First-principles data

Within PBEsol, CdHgSTe (P3m1) (+1.5% biaxial strain in the (11-20) plane, other dimensions held) is found to have a strain energy of 3.934 meV/atom and a ⟨σ$_{∥}$⟩ (tension positive) of 1.518 GPa.

Ti$_{2}$NbAl$_{9}$ (C2/m) (+3% biaxial strain in the (001) plane, other dimensions held) was studied in r2SCAN, where its density of states N(E) averaged over approximately E$_{F}$ ± 0.4 eV equals 0.343 states/eV per atom, its strain energy equals 24.20 meV/atom and its ⟨σ$_{∥}$⟩ (tension positive) equals 7.851 GPa.

LaCuF6 (R-3m) was studied in HSE06, where its D$_{calc}$ equals 5.455 g/cc, its average nearest-neighbor distance equals 1.964 Å, its unit-cell parameter a equals 7.021 Å, its cell length c equals 6.770 Å and its average distance from the La site to its 12 nearest neighbors equals 2.620 Å.

Within r²SCAN+rVV10, PdS$_{2}$Br$_{6}$ (P$\bar{1}$) (remark: doubtful) is found to have a harmonic average of the effective mass of holes over crystal directions of 1.524 m_e.